{"compound": "solid Ir(cod)(C5H5)", "system": "molecular crystal, P21/c symmetry, primitive-cell Z = 4, hypothetical structure with the Co analogue as template", "method": "rev-vdW-DF2", "lowest optical phonon frequency at q = 0 [cm⁻¹]": 34}
{"compound": "acetic acid molecule adsorbed on the bare (110) surface of GaSb", "system": "coverage 0.63 × 10¹⁴ cm⁻², molecular state", "method": "r2SCAN+rVV10", "slab deformation energy [eV]": 0.12, "energy cost of distorting the adsorbate from its free geometry to its adsorbed geometry [eV]": 0.11, "interaction energy of the strained adsorbate and surface in the distortion/interaction analysis [eV]": -1.21, "change in nonlocal dispersion energy on adsorption [eV]": -0.23}
{"compound": "gaseous Y(NCO)3", "system": "name: tris(isocyanato)yttrium", "method": "binary-encounter-Bethe (BEB) theory on Hartree-Fock orbitals with an ωB97M-V threshold", "remark": "not checked against measurements", "total cross section for ionization by electron impact at 12 eV [Å²]": 0.107, "total cross section for ionization by electron impact at 15 eV [Å²]": 1.34, "total cross section for ionization by electron impact at 20 eV [Å²]": 3.77, "total cross section for ionization by electron impact at 30 eV [Å²]": 8.59, "total cross section for ionization by electron impact at 50 eV [Å²]": 13.3, "total cross section for ionization by electron impact at 70 eV [Å²]": 15.0}
{"compound": "reaction Ni(iPr-amd)2* + H* → Ni(iPr-amd)* + HiPr-amd* on Si-terminated NiSi2(111)", "system": "HiPr-amd: N,N'-diisopropylacetamidine, iPr-amd: N,N'-diisopropylacetamidinate", "method": "harmonic transition-state theory on rev-vdW-DF2", "remark": "this method missed its lab check on barriers; the path may rise further; only an estimate, as no saddle converged", "log10 of the forward rate constant in s⁻¹ at 200 °C, per site at unit coverages": -5.8, "log10 of the forward rate constant in s⁻¹ at 300 °C, per site at unit coverages": -2.6, "log10 of the forward rate constant in s⁻¹ at 400 °C, per site at unit coverages": -0.3, "log10 of the backward rate constant in site⁻¹ s⁻¹ at 300 °C and unit coverages": -17.2}